formula & system & functional & electron affinity (EA) [eV] & measured \\
\hline
rhombohedral In2O3 & (0001) face, 7.2 Å thick layer & PBEsol+D3 & 5.45 & In2O3 (Ia-3): electron affinity = 4.5 eV \\